According to BEEF-vdW on rev-vdW-DF2 geometries, an ordered monolayer of the carboxylic acid C7H6O2 (R-COOH → RCOO* + ½ H2, R = phenyl) on pristine Cu(111) (3.64 molecules/nm², 1 per cell) (remark: not checked against measurements) has a reaction energy per molecule (from the uncoated surface and the gas, negative if favourable) of -0.67 eV and a work function of the uncoated surface of 4.98 eV. At the optB88-vdW on rev-vdW-DF2 geometries level, an ordered monolayer of the thiol C12H10S (R-SH → RS* + ½ H2, R = biphenyl-4-yl) on pristine W(110) (3.54 molecules/nm², 1 per cell) (remark: not checked against measurements) shows a reaction energy per molecule (from the uncoated surface and the gas, negative if favourable) of -3.34 eV. At the rev-vdW-DF2 level, an ordered monolayer of the phosphonic acid C12H27O3P (R-PO(OH)2 → RPO3H* + H*, R = dodecyl, H* on a surface anion) on bare rutile TiO2(110) (5.23 molecules/nm², 2 per cell) (remark: not checked against measurements; sensitive to the slab's thickness; not every molecule is bonded to the surface; protons moved, so the layer isn't quite the equation's product) shows a reaction energy per molecule (from the uncoated surface and the gas, negative if favourable) of -2.77 eV and a reaction energy per area (from the uncoated surface and the gas, negative if favourable) of -14.5 eV/nm². According to r²SCAN+rVV10 on rev-vdW-DF2 geometries, an ordered monolayer of the carboxylic acid C13H23F3O2 (R-COOH → RCOO* + ½ H2, R = 12,12,12-trifluorododecyl) on pristine Ru(0001) (4.54 molecules/nm², 2 per cell) (remark: not checked against measurements) has a reaction energy per molecule (from the uncoated surface and the gas, negative if favourable) of -2.56 eV and a work function of the uncoated surface of 5.16 eV. At the r²SCAN+rVV10 on rev-vdW-DF2 geometries level, an ordered monolayer of the phosphonic acid C6H6F9O3P (R-PO(OH)2 → RPO3H* + H*, R = 1H,1H,2H,2H-perfluorohexyl, H* on a surface anion) on pristine (111) face of Cu2O (2.15 molecules/nm², 2 per cell) (remark: not checked against measurements; a non-stoichiometric surface may be more stable; a proton has passed between the heads, so the equation gives their average form; includes a rearrangement of the surface) shows a reaction energy per molecule (from the uncoated surface and the gas, negative if favourable) of -3.05 eV. At the BEEF-vdW on rev-vdW-DF2 geometries level, an ordered monolayer of the alcohol C12H26O (R-OH → RO* + H*, R = dodecyl, H* on a surface anion) on clean (001) surface of monoclinic HfO2 (3.79 molecules/nm², 1 per cell) (remark: not checked against measurements) shows a reaction energy per molecule (from the uncoated surface and the gas, negative if favourable) of -2.23 eV. At the r²SCAN+rVV10 on rev-vdW-DF2 geometries level, an ordered monolayer of the thiol C11H24S (R-SH → RS* + H*, R = undecyl, H* on a surface anion) on bare α-Al2O3(0001) (5.11 molecules per nm², 1 per cell) (remark: not checked against measurements) shows a reaction energy per molecule (from the uncoated surface and the gas, negative if favourable) of -2.26 eV. At the r²SCAN+rVV10 on rev-vdW-DF2 geometries level, an ordered monolayer of the sulfonic acid C8H18O3S (R-SO3H → RSO3* + ½ H2, R = octyl) on pristine Co(0001) (4.76 molecules/nm², 1 per cell) (remark: not checked against measurements) shows a reaction energy per molecule (from the uncoated surface and the gas, negative if favourable) of -2.02 eV and a work function of the uncoated surface of 5.11 eV. At the rev-vdW-DF2 level, an ordered monolayer of the phosphonic acid C2H7O3P (R-PO(OH)2 → RPO3H* + ½ H2, R = ethyl) on pristine Mo(110) (4.09 molecules/nm², 2 per cell) (remark: not checked against measurements) shows a reaction energy per molecule (from the uncoated surface and the gas, negative if favourable) of -2.83 eV, a reaction energy per area (from the uncoated surface and the gas, negative if favourable) of -11.6 eV/nm² and a work function of the uncoated surface of 4.84 eV. At the BEEF-vdW on rev-vdW-DF2 geometries level, an ordered monolayer of the carboxylic acid C9H18O2 (R-COOH → RCOO* + H*, R = octyl, H* on a surface anion) on clean (001) surface of monoclinic WO3 (3.69 molecules/nm², 2 per cell) (remark: not checked against measurements; protons moved, so the layer isn't quite the equation's product) shows a reaction energy per molecule (from the uncoated surface and the gas, negative if favourable) of -1.37 eV. According to r²SCAN+rVV10 on rev-vdW-DF2 geometries, an ordered monolayer of the thiol C11H24S (R-SH → RS* + ½ H2, R = undecyl) on pristine (100) face of TiN (3.74 molecules/nm², 1 per cell) (remark: not checked against measurements) has a reaction energy per molecule (from the uncoated surface and the gas, negative if favourable) of -2.19 eV and a work function of the uncoated surface of 2.80 eV.